Computed values

WC predicts that hexagonal HfU2 [P6/mmm] has an average DOS within approximately ±0.2 eV of the Fermi level of 1.886 states/eV per atom and a mean Fermi velocity ⟨vF⟩ of 2.023 10⁵ m/s.
DFT (LDA) predicts that CoAl3 [P63/mmc] has an average DOS within approximately ±0.2 eV of the Fermi level of 0.197 states/eV per atom.
DFT-PBEsol predicts that orthorhombic Ni2Co3Rh [Amm2] ((001) in-plane biaxial strain of -2.4%) has an average DOS within approximately ±0.2 eV of the Fermi level of 0.935 states/eV per atom, a spin polarization P close to the Fermi level of -52.93 %, a maximum local spin moment of 1.756 μ_B, an E(ε) − E(0) of 17.91 meV/atom and a mean in-plane stress σ∥ (positive = tensile) of -10.95 GPa.
SOGGA gives orthorhombic SnMo5 [Cmmm] an average DOS within approximately ±0.2 eV of the Fermi level of 0.898 states/eV per atom.
DFT-PBEsol predicts that tetragonal Zn2CuMgO4 [I-42m] (at 4 GPa) has an average DOS within approximately ±0.2 eV of the Fermi level of 0.622 states/eV per atom, a spin polarization P close to the Fermi level of -94.74 % and a maximum local spin moment of 0.559 μ_B.
DFT-r2SCAN predicts that rhombohedral Sn2Al4NiY [R-3m] has an average DOS within approximately ±0.2 eV of the Fermi level of 0.202 states/eV per atom.
DFT-r2SCAN gives hexagonal MoP [P6_3/mmc] ((0001) in-plane biaxial strain of +2%) an average DOS within approximately ±0.2 eV of the Fermi level of 0.408 states/eV per atom, a mean Fermi velocity ⟨vF⟩ of 6.009 10⁵ m/s, an E(ε) − E(0) of 12.29 meV/atom and a mean in-plane stress σ∥ (positive = tensile) of 6.851 GPa.
DFT-PBEsol predicts that K3RhO4 [I4/mmm] has an average DOS within approximately ±0.2 eV of the Fermi level of 0.564 states/eV per atom, a spin polarization P close to the Fermi level of 98.51 % and a maximum local spin moment of 0.721 μ_B.
DFT-r2SCAN gives monoclinic Ag2Au6Mn [C2/m] ((100) in-plane biaxial strain of -2.4%) an average DOS within approximately ±0.2 eV of the Fermi level of 0.267 states/eV per atom, a maximum local spin moment of 4.380 μ_B and a mean in-plane stress σ∥ (positive = tensile) of -3.333 GPa.
r2SCAN+rVV10 gives orthorhombic Pt2Ni3Co5 [Amm2] an average DOS within approximately ±0.2 eV of the Fermi level of 0.878 states/eV per atom, a spin polarization P close to the Fermi level of -68.03 % and a maximum local spin moment of 2.094 μ_B.
DFT-r2SCAN gives monoclinic Ni2FeTe4 [C2/m] an average DOS within approximately ±0.2 eV of the Fermi level of 0.645 states/eV per atom, a spin polarization P close to the Fermi level of -18.40 % and a maximum local spin moment of 1.907 μ_B.
DFT-HSE06 gives hexagonal CrS [P6_3/mmc] ((0001) biaxial strain, ε∥ = +2.4%, ε⊥ = 0) an average DOS within approximately ±0.2 eV of the Fermi level of 0.565 states/eV per atom and a maximum local spin moment of 3.187 μ_B. When unstrained CrS (C2/c) is measured, the ordered moment is 3.4 μB (for Cr, 77 K).